| compound | symmetry | case | functional | result |
|---|---|---|---|---|
| Al$_{2}$Ir$_{3}$Mn$_{3}$Ta$_{3}$Tl | Imm2 | - | r²SCAN | longest distance from Al to its first shell of neighbours 2.649 Å |
| AlBiBrS$_{4}$Sb | Cm | -1.6% equibiaxial strain in (001) | r2SCAN+D3(BJ) | longest distance from Al to its first shell of neighbours 2.474 Å; strain normal to the (001) plane 1.980 % |
| Al$_{2}$As$_{2}$InP | Imm2 | under an applied pressure of 2 GPa | r²SCAN | longest distance from Al to its first shell of neighbours 2.442 Å; change in volume -2.530 % |
| KHg2AlS4 | I222 | at 1.5 GPa | r²SCAN | longest distance from Al to its first shell of neighbours 2.257 Å; change in volume -5.772 % |
| AgAl$_{4}$Mg | C2/m | +0.8% equibiaxial strain in (001) | r²SCAN | longest distance from Al to its first shell of neighbours 3.060 Å; strain normal to the (001) plane -0.858 % |
| AlAsIn$_{4}$P$_{4}$ | Imm2 | - | HSE06 | longest distance from Al to its first shell of neighbours 2.473 Å |
| AlIn$_{4}$P$_{2}$Sb$_{3}$ | Cm | -0.5% equibiaxial strain in (001) | r²SCAN | longest distance from Al to its first shell of neighbours 2.679 Å; strain normal to the (001) plane 0.481 % |
| ordered AlAs$_{0.75}$Sb$_{0.25}$ | Pmm2 | - | r²SCAN | longest distance from Al to its first shell of neighbours 2.640 Å |